| Crystal | Case | Functional | Remark | C_Q (e²qQ/h) of ⁶⁷Zn [MHz] | ηQ |
|---|---|---|---|---|---|
| a-InGaZnO4 (low density, 5.53 g/cc) | Zn atom (bonded to 2 O; to 3 O without the defect; 1.39 Å from the defect) at an O vacancy holding one H (charge -1; as H on metal; the missing O was bonded to 3 In and 1 Ga; nearest metals Zn at 1.4 Å, In at 1.8 Å, In at 2.3 Å, Ga at 3.0 Å and Ga at 3.5 Å) | r2SCAN meta-GGA | such values missed their lab check; a learned potential made the glass; metals trap two of the electrons, and in HSE06 such forms are almost never as stable as charge +1; includes a lasting rearrangement of the glass | 30.3 | 0.50 |